DFT results

Q: What does LDA give for InTl<sub>2</sub>Au<sub>3</sub>O<sub>6</sub> (#12)?
A: The density of states within about 0.4 eV of the Fermi level is 0.272 states/eV per atom.

Q: What does PBEsol give for Al<sub>3</sub>NiTa<sub>2</sub> (#166) (remark: without LO-TO splitting)?
A: The highest zone-center phonon frequency is 554 cm-1.

Q: What does HSE06+BSE give for SrTa<sub>2</sub>O<sub>6</sub> (strontium metatantalate) (#162)?
A: The binding energy of the lowest direct exciton is 1.112 eV, the energy of the lowest bright exciton is 4.459 eV and the refractive index at 589 nm with excitons is 2.169.

Task: estimate the HSE06 result for AlCuNiZr (#164) (remark: without LO-TO splitting).
Answer: highest zone-center phonon frequency 333 cm-1

Q: What does RPA@r2SCAN give for Sc2PSb (P4/mmm) (remark: doubtful: it includes the strain energy of another functional's geometry)?
A: The formation energy is -1.20 eV/atom.

Q: What does PBEsol give for Ti<sub>2</sub>N (dititanium nitride) (#166) (fixed Mo<sub>2</sub>N cell)?
A: The lowest optical phonon at the zone centre (negative if imaginary) is 220.0 cm⁻¹.

Q: What does HSEsol give for AlCu<sub>2</sub>Ru (#216)?
A: The volume is 12.3 Å³/atom.

Task: estimate the DD-RSH-CAM result for Zn<sub>2</sub>CdMg<sub>3</sub>Se<sub>6</sub> (#1).
Answer: calculated band gap 3.43 eV

Task: estimate the AM05 result for Pd<sub>2</sub>ZrLaSb<sub>2</sub> (#164).
Answer: formation energy -0.96 eV/atom

Task: estimate the r2SCAN+rVV10 result for SnCdAg<sub>2</sub>S<sub>4</sub> (#6) (+4.5% [100] uniaxial strain).
Answer: calculated band gap 0.00 eV

Q: What does PBEsol give for GaMo<sub>2</sub>C MAX phase (#194) (under uniaxial strain of +2% in the [1-100] direction, other dimensions fixed)?
A: The density of states within about 0.2 eV of the Fermi level is 0.577 states/eV per atom, the energy relative to the unstrained cell is 5.038 meV/atom and the uniaxial stress, positive in tension is 6.103 GPa.

Task: estimate the LDA result for Zr2CrMn2Fe (C2/m) (remark: doubtful).
Answer: net magnetic moment 0.50 μB/atom

Task: estimate the MACE-MPA-0 (machine-learned potential) result for Pt<sub>3</sub>W (#221) (fixed WNi<sub>3</sub> cell) (remark: without LO-TO splitting).
Answer: highest zone-center phonon frequency 289 cm-1

Task: estimate the HSE06 result for AgCuTl2S4 (I-42m).
Answer: calculated smallest direct gap 0.221 eV

Task: estimate the HSE06 result for Mg2ZnO3 (I4/mmm) (at 16 GPa).
Answer: calculated band gap 4.80 eV

Task: estimate the MACE-MPA-0 (machine-learned potential) result for Al<sub>3</sub>Cu<sub>6</sub>Mo<sub>2</sub>Ta (#65).
Answer: volume 13.4 Å³/atom

Task: estimate the PET-MAD-S 1.6 (machine-learned potential) result for PdInSn (P42/mmc).
Answer: volume 22.1 Å³/atom

Task: estimate the r2SCAN result for CsIrSe2 (P-3m1) (using the CsIrS2 cell parameters).
Answer: static dielectric constant 11.1

Q: What does PBEsol+DMFT give for rhombohedral bismuth ferrite (#161)?
A: The largest lasting moment of a d shell in the paramagnet is 4.686 μB and the largest instantaneous moment of a d shell is 4.715 μB.

Task: estimate the SOGGA result for Ti2CoGa3 (P4/mmm).
Answer: net magnetic moment 0.08 μB/atom

Task: estimate the PBEsol result for Cd<sub>3</sub>MgSeTe<sub>3</sub> (#160) (+2.4% [11-20]/[0001] shear strain) (remark: without LO-TO splitting).
Answer: highest zone-center phonon frequency 249 cm-1

Task: estimate the HISS result for SnHgAg<sub>2</sub>Se<sub>4</sub> (#121).
Answer: calculated smallest direct gap 0.837 eV and hole mass (harmonic mean over directions) 0.218 m_e

Task: estimate the PBEsol result for CdMg<sub>4</sub>SSe<sub>4</sub> (#44).
Answer: transverse speed of sound in a polycrystal 2.083 km/s and elastic Debye temperature 236.3 K

Q: What does HSE06 give for Li2RhO2F (P-3m1)?
A: The mean electron effective mass is 1.19 m_e.

Q: What does LDA give for GaAl<sub>2</sub>In<sub>2</sub>N<sub>4</sub>As (#44)?
A: The volume is 14.0 Å³/atom.

Task: estimate the r2SCAN result for Ga<sub>2</sub>In<sub>2</sub>SbAs<sub>3</sub> (#160).
Answer: calculated band gap 0.00 eV

Task: estimate the r2SCAN+D4 result for InCsO<sub>2</sub> (#166).
Answer: lowest optical phonon at the zone centre (negative if imaginary) 59.07 cm⁻¹, mean electronic relative permittivity 4.200, long-wavelength refractive index (mean over directions) 2.050 and birefringence (extraordinary less ordinary index) -0.092

Q: What does r2SCAN give for ordered Cd<sub>0.2</sub>Zn<sub>0.8</sub>Te (#156)?
A: The calculated band gap is 1.40 eV.

Q: What does r2SCAN+SOC give for In<sub>2</sub>Au<sub>3</sub>Sc<sub>2</sub> (#166)?
A: The formation energy is -0.63 eV/atom.

Task: estimate the HSE06 result for AlGaZn<sub>2</sub>Ca (#44).
Answer: density of states within about 0.2 eV of the Fermi level 0.311 states/eV per atom

Task: estimate the DSH result for Ba<sub>3</sub>Sb<sub>2</sub>O<sub>8</sub> (#166) (biaxially strained by +2.4% in the (0001) plane, cell otherwise fixed).
Answer: calculated smallest direct gap 6.423 eV

Q: What does LDA give for InAuSc<sub>2</sub> (#123) (under 1 GPa pressure)?
A: The volume is 19.4 Å³/atom.